DFT results

When ordered Al0.75Ga0.25P (P-43m) is calculated with PBEsol+D3(BJ), the E_mix (ref. GaP and AlP, both F-43m) is 2.129 meV/atom.
When AlGa3P4 (P-43m) is calculated with DFT (PBE) (remark: doubtful: it includes the strain energy of another functional's geometry), the E_mix (ref. GaP and AlP, both F-43m) is 2.040 meV/atom.